Computed values

compound  case  theory  remark  minimum Al-Si distance from the solute [angstrom]  minimum Al-Ta distance from the solute [angstrom]  minimum Al-Co distance from the solute [angstrom]  Bader charge on the Al solute atom [e]  Voronoi polyhedral volume of the Al solute atom [Å³]
Al substituting for Co at the coincidence interface of Si-terminated CoSi2(111) with bcc Ta(110)  most stable site, one solute atom per 1.22 nm², matched at 5:8 surface cells, rotated by 24.7°, Ta strained by 0.5% and -1.5%  r2SCAN meta-GGA  an idealized interface, with no sites tried inside the Ta  2.50  2.73  3.42  1.52  15.1